At the rev-vdW-DF2 level, CH2C(O)CHNC* dissociation into CH2C(CH)O* and CN* on Cu(111) shows a N-C distance in the transition state (breaking bond) of 2.43 Å, a magnitude of the transition state's imaginary frequency (rigid slab) of 124 cm-1, a net Bader charge on the adsorbate in the transition state of -1.10 e and a zero-point correction to the forward barrier of -0.10 eV.
At the rev-vdW-DF2 level, CH3N(C)CH2* dissociation into CH3NC* and CH2* on Mo(110) shows a N-C distance in the transition state (breaking bond) of 1.93 Å, a magnitude of the transition state's imaginary frequency (rigid slab) of 479 cm-1, a net Bader charge on the adsorbate in the transition state of -1.36 e and a zero-point correction to the forward barrier of -0.12 eV.